Simulation summary

Task: estimate the hybrid DFT (HSE06) result for a defect pair of a Ta dopant on a Hf site and a Si dopant on a Hf site in HfO$_{2}$ (space group Pca2$_{1}$) (most stable geometry for each charge state) (remark: its two charges lie on unlike sites or axes; not checked against measurements).
Answer: Fermi level above E$_{V}$ at which the stable charge state changes between +1 and -1, for a hydrostatic volume change of -1.5% 4.885 eV, Fermi level above E$_{V}$ at which the stable charge state changes between +1 and -1, for a hydrostatic volume change of +1.5% 4.783 eV, CTL (+1/-1) referenced to the valence band edge, +2% in-plane biaxial strain on (001) 4.777 eV, Fermi level above E$_{V}$ at which the stable charge state changes between +1 and -1, at -1% strain under uniaxial stress along [100] 4.804 eV and Fermi level above E$_{V}$ at which the stable charge state changes between +1 and -1, at +1% strain under uniaxial stress along [100] 4.850 eV

Task: estimate the hybrid DFT (HSE06) result for a defect pair of the C vacancy and a Ge dopant on a Si site in 4H-SiC (most stable geometry for each charge state) (remark: not checked against measurements).
Answer: Fermi level above E$_{V}$ at which the stable charge state changes between +2 and +1, for a hydrostatic volume change of -1.5% 1.659 eV, Fermi level above E$_{V}$ at which the stable charge state changes between +2 and +1, for a hydrostatic volume change of +1.5% 1.695 eV, CTL (+2/+1) referenced to the valence band edge, +2% in-plane biaxial strain on (001) 1.563 eV, (+2/+1) charge transition level above the VBM at -1% strain under uniaxial stress along [100], most favorable defect orientation 1.575 eV and (+2/+1) charge transition level above the VBM at +1% strain under uniaxial stress along [100], most favorable defect orientation 1.644 eV

Q: What does hybrid DFT (HSE06) give for Ga on Ge's site next to a vacancy of O in rutile GeO2 (space group P42/mnm) (in its lowest form at each charge) (remark: its two charges lie on unlike sites or axes; not checked against measurements)?
A: The Fermi level above E$_{V}$ at which the stable charge state changes between +1 and -1, for a hydrostatic volume change of -1.5% is 3.005 eV, the Fermi level above E$_{V}$ at which the stable charge state changes between +1 and -1, for a hydrostatic volume change of +1.5% is 3.003 eV, the CTL (+1/-1) referenced to the valence band edge, -2% in-plane biaxial strain on (001) is 3.098 eV, the CTL (+1/-1) referenced to the valence band edge, +2% in-plane biaxial strain on (001) is 2.932 eV, the Fermi level above E$_{V}$ at which the stable charge state changes between +1 and -1, at -1% strain under uniaxial stress along [100] is 3.023 eV and the Fermi level above E$_{V}$ at which the stable charge state changes between +1 and -1, at +1% strain under uniaxial stress along [100] is 2.999 eV.

Task: estimate the hybrid DFT (HSE06) result for C on N's site next to Si on B's site in BN (space group F-43m) (in its lowest form at each charge) (remark: not checked against measurements).
Answer: Fermi level above E$_{V}$ at which the stable charge state changes between +1 and 0, for a hydrostatic volume change of -1.5% 0.002 eV

Q: What does hybrid DFT (HSE06) give for a defect pair of a Nb dopant on a Zr site and a Mg dopant on a Zr site in monoclinic ZrO$_{2}$ (space group P2$_{1}$/c) (most stable geometry for each charge state) (remark: the supercell may bias an open shell's anisotropy; its two charges lie on unlike sites or axes; not checked against measurements)?
A: The Fermi level above E$_{V}$ at which the stable charge state changes between -1 and -2, for a hydrostatic volume change of -1.5% is 4.347 eV, the Fermi level above E$_{V}$ at which the stable charge state changes between -1 and -2, for a hydrostatic volume change of +1.5% is 4.256 eV, the CTL (-1/-2) referenced to the valence band edge, -2% in-plane biaxial strain on (001) is 4.485 eV, the CTL (-1/-2) referenced to the valence band edge, +2% in-plane biaxial strain on (001) is 4.146 eV, the Fermi level above E$_{V}$ at which the stable charge state changes between -1 and -2, at -1% strain under uniaxial stress along [100] is 4.339 eV and the Fermi level above E$_{V}$ at which the stable charge state changes between -1 and -2, at +1% strain under uniaxial stress along [100] is 4.238 eV.

Q: What does hybrid DFT (HSE06) give for a defect pair of a F dopant on an O site and a F dopant on an O site in sinoite (Si$_{2}$N$_{2}$O) (most stable geometry for each charge state) (remark: the pair may not be bound; its two charges lie on unlike sites or axes; not checked against measurements)?
A: The Fermi level above E$_{V}$ at which the stable charge state changes between +2 and 0, for a hydrostatic volume change of -1.5% is 3.276 eV, the Fermi level above E$_{V}$ at which the stable charge state changes between +2 and 0, for a hydrostatic volume change of +1.5% is 3.324 eV, the CTL (+2/0) referenced to the valence band edge, -2% in-plane biaxial strain on (001) is 3.249 eV, the CTL (+2/0) referenced to the valence band edge, +2% in-plane biaxial strain on (001) is 3.430 eV, the Fermi level above E$_{V}$ at which the stable charge state changes between +2 and 0, at -1% strain under uniaxial stress along [100] is 3.272 eV and the Fermi level above E$_{V}$ at which the stable charge state changes between +2 and 0, at +1% strain under uniaxial stress along [100] is 3.311 eV.

Q: What does hybrid DFT (HSE06) give for a defect pair of a Si dopant on an Al site and a Mg dopant on an Al site in theta-Al$_{2}$O$_{3}$ (space group C2/m) (most stable geometry for each charge state) (remark: the pair may not be bound; not checked against measurements)?
A: The Fermi level above E$_{V}$ at which the stable charge state changes between 0 and -2, for a hydrostatic volume change of -1.5% is 6.589 eV, the Fermi level above E$_{V}$ at which the stable charge state changes between 0 and -2, for a hydrostatic volume change of +1.5% is 6.459 eV, the CTL (0/-2) referenced to the valence band edge, -2% in-plane biaxial strain on (001) is 6.524 eV, the Fermi level above E$_{V}$ at which the stable charge state changes between 0 and -2, at -1% strain under uniaxial stress along [100] is 6.547 eV and the Fermi level above E$_{V}$ at which the stable charge state changes between 0 and -2, at +1% strain under uniaxial stress along [100] is 6.501 eV.

Task: estimate the hybrid DFT (HSE06) result for a defect pair of a N dopant on an O site and an Al dopant on a Zn site in zincite (ZnO) (most stable geometry for each charge state) (remark: the pair may not be bound; not checked against measurements).
Answer: Fermi level above E$_{V}$ at which the stable charge state changes between +1 and 0, for a hydrostatic volume change of -1.5% 0.617 eV, Fermi level above E$_{V}$ at which the stable charge state changes between +1 and 0, for a hydrostatic volume change of +1.5% 0.693 eV, CTL (+1/0) referenced to the valence band edge, -2% in-plane biaxial strain on (001) 0.491 eV, CTL (+1/0) referenced to the valence band edge, +2% in-plane biaxial strain on (001) 0.815 eV, (+1/0) charge transition level above the VBM at -1% strain under uniaxial stress along [100], most favorable defect orientation 0.613 eV and (+1/0) charge transition level above the VBM at +1% strain under uniaxial stress along [100], most favorable defect orientation 0.660 eV